First-principles data

r2SCAN with HSE06 band edges gives the point defect Vac_Se in orthorhombic BaCu₂Se₂ (crystallographic site 4c, frac. coords. [0.34, 0.25, 0.46]) an unpaired-spin count for q = +2 of 0.00, an unpaired-spin count for q = 0 of 0.00, an unpaired-spin count for q = -1 of 1 and an unpaired-spin count for q = -2 of 0.00. r2SCAN with HSE06 band edges gives Y on Ta's site in Ta3N5 (Cmcm) (site 4c at 0 0.2 0.25) (remark: further charges may be stable) an unpaired-spin count for q = +4 of 0.00, an unpaired-spin count for q = +3 of 1, an unpaired-spin count for q = +2 of 0.00 and an unpaired-spin count for q = -2 of 0.00. r2SCAN with HSE06 band edges gives S vacancy in CaZnOS (P63mc) an unpaired-spin count for q = +2 of 0.00, an unpaired-spin count for q = 0 of 0.00, an unpaired-spin count for q = -1 of 1 and an unpaired-spin count for q = -2 of 0.00. r2SCAN+rVV10 with HSE06 band edges gives the point defect Vac_S in Hf₂TeS₆ (No. 12) (Wyck. 4i, x/a = 0.49, y/b = 0, z/c = 0.74) an unpaired-spin count for q = +2 of 0.00, an unpaired-spin count for q = 0 of 0.00, an unpaired-spin count for q = -1 of 1 and an unpaired-spin count for q = -2 of 0.00. r2SCAN+rVV10 with HSE06 band edges predicts that the point defect Sb_Ge in PdGeS₃ (No. 12) has an unpaired-spin count for q = +1 of 0.00, an unpaired-spin count for q = 0 of 1 and an unpaired-spin count for q = -1 of 0.00. r2SCAN with HSE06 band edges predicts that the point defect Mg_Ga in GaAlN₂ (No. 156) (remark: further charges may be stable) has an unpaired-spin count for q = 0 of 1 and an unpaired-spin count for q = -1 of 0.00. r2SCAN with HSE06 band edges gives O on As's site in MgSiAsP (Cc) an unpaired-spin count for q = +1 of 0.00, an unpaired-spin count for q = 0 of 1 and an unpaired-spin count for q = -1 of 0.00. r2SCAN+rVV10 with HSE06 band edges predicts that Sn on Bi's site in Bi4In2S9 (P-3c1) (site 4d at 1/3 2/3 0.02) has an unpaired-spin count for q = +1 of 0.00, an unpaired-spin count for q = 0 of 1 and an unpaired-spin count for q = -1 of 0.00. r2SCAN+rVV10 with HSE06 band edges gives the point defect F_Te in InAlTe₃ (No. 9) (position 4a, x/a = 0.39, y/b = 0.43, z/c = 0.65) an unpaired-spin count for q = +1 of 0.00, an unpaired-spin count for q = 0 of 1 and an unpaired-spin count for q = -1 of 0.00. r2SCAN with HSE06 band edges gives the point defect Ti_Ta in Ca₄Ta₂O₉ (No. 14) (atomic position 4e: 0.33, 0.51, 0.16) an unpaired-spin count for q = +2 of 1, an unpaired-spin count for q = +1 of 0.00, an unpaired-spin count for q = -1 of 0.00 and an unpaired-spin count for q = -2 of 1. r2SCAN+rVV10 with HSE06 band edges gives the point defect Hᵢ in AuAlTe₂ (No. 84) an unpaired-spin count for q = +1 of 0.00, an unpaired-spin count for q = 0 of 1 and an unpaired-spin count for q = -1 of 0.00. r2SCAN+rVV10 with HSE06 band edges predicts that the point defect Sn_Bi in Y₃Au₃Bi₄ (No. 220) has an unpaired-spin count for q = 0 of 1 and an unpaired-spin count for q = -1 of 0.00.